Calculated properties

## As1 B1 Ga1 N1 (#187)
PBE0 results
calculated direct band gap: 1.373 eV